DFT results

reaction Ru(EtCp)(dmpd)* → Ru(EtCp)* + dmpd* on Ru(0001) precovered with 0.6 (EtCp) per nm², 1.59 nm² cell, dmpd: 2,4-dimethylpentadienyl
functional: harmonic transition-state theory on RPBE//rev-vdW-DF2
remark: any barrier to entering the layer is left out; only an estimate, as no saddle converged; may be too fast, as any rise to the separated fragments isn't counted
base-10 logarithm of the reaction probability per incident gas molecule at 300 °C, if not blocked by the layer: -19.1

the reaction NH3* → NH2* + H* on Mo(110) precovered with 10.7 F per nm², 1.12 nm² cell
functional: harmonic transition-state theory on RPBE//rev-vdW-DF2
remark: the layer has a lower arrangement that the search missed; the barrier may be too high, as the path starts above the reactants' lowest state; any barrier to entering the layer is left out
base-10 logarithm of the reaction probability per incident gas molecule at 300 °C, if not blocked by the layer: -4.9